At the r2SCAN+rVV10 level, H2 adsorbed on a full inhibitor layer of hexamethyldisilazane (bound by SiMe3(NHSiMe3) + H* → SiC3H9* + SiC3H11N; 0.7 per nm²) on methylated amorphous SiO2 with 2.8 Si-CH3/nm² and 1.4 OH/nm² (model of SiOCH) (slab cell with a surface area of 1.45 nm²) (remark: one patch of a glass that a learned potential made; the slab may have a lower form) shows a shortest distance from the molecule's H to the surface's O of 2.69 angstrom and a Bader net charge of the adsorbate of 0.00 e.
According to r2SCAN+rVV10, tricarbonyl(trimethylenemethane)ruthenium adsorbed on a full inhibitor layer of acetic acid (bound by AcOH + OH* → C2H3O2* + H2O; 4.1 per nm²) on amorphous MoO3 with 4.1 OH per nm² (a model of molybdenum's native oxide) (1.46 nm² cell) (remark: a structure isn't fully relaxed; one patch of a glass that a learned potential made; the reference layer relaxed to a lower form) has a shortest distance from the molecule's H to the surface's O of 2.37 angstrom, a z(Ru, precursor) − z(top heavy atom, undisturbed layer) of 0.9 angstrom and a Bader net charge of the adsorbate of 0.02 e.